First-principles data

MACE-MPA-0 (machine-learned potential) gives GaFeN2 in P-4m2 a volume of 11 Å³/atom.
DFT-r2SCAN gives TiVN in #65 a volume of 11 Å³/atom.
r2SCAN+rVV10 gives RhCo in #141 a volume of 13 Å³/atom.
DFT-PBEsol gives In2GaP2Sb in #44 a volume of 26 Å³/atom.